molybdenum disilicide (I4/mmm, #139), disorder due to antisite defects, LRO parameter 0.90, ordered = 1, random = 0, no phonons, orientation-averaged by PBEsol + Kubo-Greenwood (remark: not checked against measurements; the true value may be far higher, owing to localization; the host has few or slow carriers, so it may be off severalfold; run without spin, though such a defect may be magnetic) => residual resistivity ρ0 427 uOhm cm